Calculated properties

Calculations on a film of HfGeO4(001) on Ag2BaGeS4(001) with r²SCAN+rVV10 yield a separation work of 0.497 J/m², a minimum interfacial distance of 2.46 angstrom and an interfacial dipole of 0.194 eV. Calculations on a film of Sr2Nb5O9(001) on AlTaO4(010) with r²SCAN+rVV10 (remark: this method failed a lab check: work of separation) yield a separation work of 1.22 J/m². Calculations on Sc2CdO4 (space group Pnma) with DFT-r2SCAN yield a magnetization M of 0.00 μB per atom. Calculations on Im-3m W(110) on Fm-3m MgSe(100) with r²SCAN+rVV10 yield a minimum interfacial distance of 2.69 angstrom and an interfacial dipole of 1.97 eV. With r²SCAN+rVV10, we obtain for a film of NbAs2(20-1) on BaO(100) (remark: this method failed a lab check: work of separation) a separation work of 0.533 J/m². Calculations on a film of CuSbS2(001) on RbI(100) with r²SCAN+rVV10 yield a separation work of 0.252 J/m², a minimum interfacial distance of 3.69 angstrom and an interfacial dipole of 0.321 eV. Calculations on a film of Pd3Te2(010) on NdCd(100), lattice match 2 with r²SCAN+rVV10 yield a separation work of 3.54 J/m², a minimum interfacial distance of 2.90 angstrom and a contact potential difference Φ(film) − Φ(substrate) of 2.15 eV. Calculations on delafossite CrPdO2 with DFT-r2SCAN yield a ΔH_f of -1.69 eV per atom. Calculations on a BaS(100)/BaAgP(10-10) stack with r²SCAN+rVV10 with HSE06 band edges yield a valence band offset E_v(film) − E_v(substrate) of -1.98 eV and a conduction band offset E_c(film) − E_c(substrate) of 0.350 eV. With r²SCAN+rVV10, we obtain for a film of Cu2O(110) on Mg2GeO4(110), lattice match 2 a separation work of 1.84 J/m², a minimum interfacial distance of 1.80 angstrom and an interfacial dipole of -0.758 eV. Calculations on a film of rhombohedral InSe(0001) on GaAs(111)B with r²SCAN+rVV10 yield a separation work of 0.350 J/m², a minimum interfacial distance of 2.54 angstrom and an interfacial dipole of -0.593 eV. Calculations on a film of ZrS(001) on HfB12(100) with r²SCAN+rVV10 yield a separation work of 2.00 J/m², a minimum interfacial distance of 1.99 angstrom and a contact potential difference Φ(film) − Φ(substrate) of -1.38 eV. Calculations on an YF3(010)/Si(110) stack, lattice match 2 with r²SCAN+rVV10 with HSE06 band edges yield a valence band offset E_v(film) − E_v(substrate) of -6.51 eV and a conduction band offset E_c(film) − E_c(substrate) of 2.69 eV. Calculations on monolayer WSe2 in contact with CuZn(110) with r²SCAN+rVV10 with HSE06 band edges (remark: this method failed a lab check: a barrier's change between two contacts, against spectra) yield an n-type SBH of 0.642 eV and a p-type SBH of 1.11 eV. Calculations on amorphous ZrO2 with a Ti3Y metal gate with DFT-r2SCAN (remark: a learned potential made the glass) yield a work function of the metal surface exposed by separating the interface of 3.22 eV and a rigid work of separation of 4.54 J/m². Calculations on a film of Nb3Pt(110) on RuAl(110), lattice match 4 with r²SCAN+rVV10 yield a separation work of 4.76 J/m², a minimum interfacial distance of 2.47 angstrom and a contact potential difference Φ(film) − Φ(substrate) of -0.721 eV.